Calculated properties

Q: What does r²SCAN ΔSCF on r²SCAN+rVV10 geometries give for a Sc atom (bonded to H and 11 C, and to Cu of the surface) of intact adsorbed ScCp3 on bare Cu(111) (coverage 1.14 per nm²) (remark: not checked against measurements; partly dissociated, with a bond stretched by over 18%; less sure for a transition metal in a compound)?
A: The core-level Sc 2p3/2 binding-energy shift (relative to Sc bonded to 15 C in gaseous ScCp3, after adding the adsorbate-free surface's work function) is -1.36 eV, the initial-state part of the Sc 2p3/2 shift (relative to Sc bonded to 15 C in gaseous ScCp3, after adding the adsorbate-free surface's work function) is 1.25 eV and the final-state (screening) part of the Sc 2p3/2 shift (relative to Sc bonded to 15 C in gaseous ScCp3, after adding the adsorbate-free surface's work function) is -2.61 eV.

Q: What does HSE06 ΔSCF on r²SCAN+rVV10 geometries give for a Sc atom (in C10H10O3Sc; bonded to 6 C, and to 2 O of the surface) of the adsorbed product of the step O-Sc(C5H5)2* + O3 → O-Sc(C5H5)(C5H5O3)* (earlier: ScCp3 binds at O-H and loses Cp as CpH) on α-cristobalite SiO2 (101) with silanol number αOH = 4.9 nm⁻² (single silanols) (at a coverage of 0.61/nm²) (remark: not checked against measurements; the product may have lower forms; less sure for a transition metal in a compound)?
A: The core-level Sc 2p3/2 binding-energy shift (relative to Sc bonded to 15 C in gaseous ScCp3) is 0.11 eV.